Formula; Space group; Theory; Remark; Formation energy [eV/atom]
Fe₃MoAl₂; P3m1; LAK; doubtful: it includes the strain energy of another functional's geometry; -0.02
Al₇As₂Sb₅; R3m; PBEsol; -; -0.18
Sc₃Bi₂; R3̄m; PBEsol; -; -0.51
BaCa2Ta2O8; R3m; HSE06; doubtful: it includes the strain energy of another functional's geometry; -2.96
Li2BaCaP2; P-3m1; MS1; -; -1.08
LaInO; P4/nmm; LDA; doubtful: it includes the strain energy of another functional's geometry; -2.24
Ti3VMo2Ru2N4; C2; PET-MAD-S 1.6 (machine-learned potential); -; -0.78
Zr₂N; P4₂/mnm; LDA; doubtful: it includes the strain energy of another functional's geometry; -1.55